## a-HfO2 (6.7 OH/nm²), reaction O-H* + ZnEt2 → O-ZnEt* + C2H6 (ZnEt2 = diethylzinc), A = 1.19 nm², P = 10 Pa
transition-state theory on HSE06-D3(BJ)//r²SCAN+rVV10 results
remark: r2SCAN+rVV10 missed its lab check on sticking probabilities; one patch of a glass that a learned potential made
common logarithm of the net per-site reaction rate in s⁻¹ at 150 °C, competition from other reactions ignored: 4.1
common logarithm of the net per-site reaction rate in s⁻¹ at 250 °C, competition from other reactions ignored: 3.5
common logarithm of the net per-site reaction rate in s⁻¹ at 350 °C, competition from other reactions ignored: 2.8
common logarithm of the net per-site reaction rate in s⁻¹ at 450 °C, competition from other reactions ignored: 2.3

## clean TiN(100) surface, reaction [C6H6N]* + TiI4 → I* + [C6H6N]TiI3* at a full inhibitor layer of aniline (bound by aniline → C6H6N* + ½ H2; 4.5 per nm²), A = 1.78 nm², P = 10 Pa
transition-state theory on rev-vdW-DF2//r²SCAN+rVV10 results
remark: not checked against measurements; a higher saddle may lie on the way; a product has no bond to the surface, and might desorb; from a constrained structure, not a true saddle; other bonds change too; with estimated vibrations
lg(k_rev/s⁻¹), T = 400 °C: -0.7